Calculated properties

| Compound | Space group | Case | Functional | Result |
|---|---|---|---|---|
| Sc₃BiO₆ | R3̄, #148 | - | r2SCAN0 | calculated direct gap Eg,dir 5.038 eV; optical transition energy (median) 9.113 eV |
| Ag₂CuAu₉ | Cmmm, #65 | - | SevenNet-l3i5 (machine-learned potential) | volume 17.6 Å^3/atom |
| Rb2CdGeTe4 | I-42m | on the lattice of Cs2CdGeTe4 | evGW0@PBEsol | calculated bandgap 2.15 eV |
| AlNi₂V | P4/mmm, #123 | (001) biaxial strain, ε = +1% | GGA-PBEsol | volume 11.7 Å^3/atom |
| Ga₃InSb₃As₇ | R3m, #160 | in the InGa₃Al₃As₇ lattice | HISS | calculated bandgap 0.00 eV |
| Ag₄Cu₄Rh | I4/mmm, #139 | - | rev-vdW-DF2 | density of states within about 0.2 eV of the Fermi energy 0.371 states/eV per atom |
| WAu2 | P6/mmm | - | r2SCAN meta-GGA | volume 16.7 Å^3/atom |
| GaLiTl₂F₆ | Fm3̄m, #225 | - | r2SCAN meta-GGA | volume 13.7 Å^3/atom |
| Al₄BPAs₄ | Imm2, #44 | - | GGA-PBEsol | CBM effective mass 0.33 mₑ |
| NbCo2Al5 | I4/mmm | - | PET-OMat-S (machine-learned potential) | volume 13.9 Å^3/atom |
| TaNa₂CsSe₃O | Cm, #8 | external pressure of 2 GPa | GGA-PBEsol | calculated bandgap 2.60 eV |
| ZrPb₂O₄ | I4/mmm, #139 | in the Ba₂ZrO₄ lattice | DSH | calculated direct gap Eg,dir 3.087 eV |